Simulation summary

| Compound | Symmetry | Method | Result |
|---|---|---|---|
| trigonal Ca2Pd3AuIn2 intermetallic | No. 156 | r2SCAN meta-GGA | imaginary dielectric function ε2 (interband only) at 0.5 eV 97; imaginary dielectric function ε2 (interband only) at 0.75 eV 44; imaginary dielectric function ε2 (interband only) at 1 eV 18; imaginary dielectric function ε2 (interband only) at 1.25 eV 11; imaginary dielectric function ε2 (interband only) at 1.5 eV 8.9; imaginary dielectric function ε2 (interband only) at 2 eV 7.4 |
| hexagonal strontium platinum germanide Sr2Pt12Ge7 | No. 174 | r2SCAN meta-GGA | Bader partial charge averaged over Sr sites 1.41 e; Bader partial charge averaged over Pt sites -0.58 e; Bader partial charge averaged over Ge sites 0.59 e |
| trigonal cadmium manganese tin chloride CdMnSnCl6 | No. 163 | r²SCAN+U+rVV10 | energy offset ΔE to the next same-spin valence band 0.49 eV |
| CaLa2Ga2 | P4/mbm | r2SCAN meta-GGA | 5d orbital population per La atom (occupied states) 2.2; band center ε_5d − EF of occupied La states -1.21 eV; 4f orbital population per La atom (occupied states) 0.1; band center ε_4f − EF of occupied La states -0.66 eV; 4s orbital population per Ga atom (occupied states) 1.2; band center ε_4s − EF of occupied Ga states -5.57 eV |